Calculated properties

Q: What does r²SCAN give for B2CrMo2 (space group No. 71)?
A: The plasma frequency is 4.59 eV, the rms Fermi velocity is 3.85 ×10⁵ m/s, the resistivity times mean free path is 9.80 ×10⁻¹⁶ Ω m², the lowest plasma frequency is 4.17 eV, the highest plasma frequency is 5.02 eV and the resistivity times mean free path along best axis is 8.17 ×10⁻¹⁶ Ω m².

Q: What does r²SCAN give for Sc2IrGa8 (space group P4/mmm)?
A: The bulk modulus is 96 GPa.

Q: What does r²SCAN+rVV10 give for C13H14N2O3S (space group No. 2)?
A: The mean Bader charge (C) is 0.34 e, the mean Bader charge (H) is 0.13 e, the mean Bader charge (O) is -1.20 e, the mean Bader charge (N) is -1.32 e and the mean Bader charge (S) is -0.05 e.

Task: estimate the r²SCAN result for F12K4SnZn3 (space group No. 229).
Answer: calculated band gap with spin-orbit coupling 3.58 eV

Task: estimate the r²SCAN result for BaSr3Nb4O12 (space group P4/mmm).
Answer: energy of formation -3.1 eV per atom

Q: What does r²SCAN+rVV10 give for C16H11CdIN2O (space group No. 2)?
A: The mean Bader basin volume (N) is 13.1 Å³, the mean Bader basin volume (H) is 6.7 Å³, the mean Bader basin volume (Cd) is 17.7 Å³, the mean Bader basin volume (C) is 10.3 Å³, the mean Bader basin volume (O) is 15.3 Å³ and the mean Bader basin volume (I) is 55.0 Å³.

Q: What does r²SCAN give for Mg15Si (space group No. 187)?
A: The permittivity at 633 nm (ε1) is -32 and the permittivity at 633 nm (ε2) is 15.

Q: What does r²SCAN give for CdLi2O4Si (space group No. 31)?
A: The bulk over shear modulus is 2.10, the longitudinal sound speed is 5.95 km/s, the transverse sound speed is 3.21 km/s, the mean sound speed is 3.58 km/s, the Debye temperature is 481 K and the minimum lattice thermal conductivity is 1.4 W/(m K).

Task: estimate the r²SCAN+U shifted to the HSE06 gap result for Ag2CoF8Tl (space group No. 10).
Answer: refractive index at 589 nm (at 44° from c) 1.79, refractive index at 589 nm (along b) 1.99 and refractive index at 589 nm (at 45° from a) 2.79

Task: estimate the r²SCAN result for Sr4MnN4 (space group P-1).
Answer: electrons outside the atoms per formula unit 0.27

Q: What does r²SCAN+rVV10 give for Ga2SbSe4 (space group P4/nnc)?
A: The mean Bader charge (Ga) is 1.07 e, the mean Bader charge (Sb) is 0.75 e and the mean Bader charge (Se) is -0.72 e.

Task: estimate the r²SCAN shifted to the HSE06 gap with spin–orbit coupling result for BaF8PbZn2 (space group No. 82).
Answer: onset of direct absorption at 1 per μm 6.22 eV, calculated onset above band gap 0.01 eV, onset of direct absorption at 10 per μm 6.30 eV, direct absorption at 589 nm 0.00 per μm and efficiency of an ideal solar cell 0.5 μm thick by direct absorption 0.0 %

Task: estimate the r²SCAN+rVV10 shifted to the HSE06 gap result for Br7Ga3Hf (space group No. 8).
Answer: refractive index at 589 nm (nearly perpendicular to the bc plane) 2.28, refractive index at 589 nm (along b) 2.35 and refractive index at 589 nm (at 4° from c) 2.40

Task: estimate the r²SCAN with spin–orbit coupling result for C20H36NiS8 (space group No. 2).
Answer: valence spin splitting 0.00 meV, valence spin splitting coefficient α 0.00 eV Å, conduction spin splitting 0.00 meV and conduction spin splitting coefficient α 0.00 eV Å

Q: What does r²SCAN+rVV10 give for As4Sn2Sr3 (space group No. 15)?
A: The nearest neighbours (Sn–As) is 2.54 Å and the nearest neighbours (Sr–As) is 3.07 Å.

Q: What does r²SCAN+rVV10 give for the 121Sb Mössbauer spectrum of AuSbSe (space group No. 15)?
A: The isomer shift against InSb (Sb) is -2.94 mm/s, the quadrupole coupling (Sb) is -7.95 mm/s, the field gradient Vzz (Sb) is 18.1 ×10²¹ V/m² and the field gradient's asymmetry (Sb) is 0.66.